DFT results

α-cristobalite SiO2(101) surface with 4.9 single silanol groups per nm², N atom (in C3H9NSi; bonded to 2 C and Si; accepting an H bond from O) of the adsorbed product of the step O-SiMe2(NMe2)* + H → O-SiMe(NMe2)* + CH4 (earlier: SiMe2(NMe2)2 binds at O-H and loses NMe2 as HNMe2), coverage 0.61 per nm² by HSE06 ΔSCF on r2SCAN+rVV10 geometries (remark: not checked against measurements; the product may have lower forms) => ΔBE(N 1s) relative to N bonded to 2 C and 1 Si in Me2Si(NMe2)2(g) 0.92 eV
non-crystalline InGaZnO4 formed by cooling at 270 kelvin per picosecond, O atom (bonded to 4 In; 3.25 Å from the defect) at interstitial H (charge -1; as a hydroxyl; nearest metals Zn at 2.6 Å, In at 2.7 Å, In at 2.7 Å, In at 2.7 Å and In at 2.9 Å) by r2SCAN (remark: such values missed their lab check; a learned potential made the glass; it may ionize in a larger cell; metals trap two of the electrons, and in HSE06 such forms are almost never as stable as charge +1; the sign means little, as η is near 1) => ¹⁷O C_Q -3.49 MHz, EFG tensor asymmetry 0.97
amorphous indium gallium zinc oxide with an atomic ratio of In:Ga:Zn = 1:1:2, O atom (bonded to 2 In, 1 Ga and 1 Zn at 1.85 to 2.30 Å), defect-free, quenched sample 2 by HSE06 on r2SCAN geometries (remark: such values missed their lab check; a learned potential made the glass) => ¹⁷O C_Q -2.64 MHz
stack of HfO2 on In-terminated InP(001), interface 2, the lower cation-terminated (001) face of InP against HfO2 by r2SCAN (remark: one small model of the interface; the same calculation in HSE06 missed its lab check) => VBO (VBM of InP minus VBM of amorphous HfO2) 1.10 eV, height of the amorphous HfO2 conduction band edge above that of InP 2.34 eV